Q: What does TASK give for tin on the indium site with added fluorine near the interface of a-HfO₂ on a-In₂O₃ (0.3 Å into the amorphous In2O3 from interface 1) (remark: one site in one model; a metastable level in HSE06; the glass itself may hold the carrier; its depth differs with its charge; the same calculation in HSE06 missed its lab check)?
A: The (+1/0) charge transition level above the a-In₂O₃ VBM is 0.25 eV.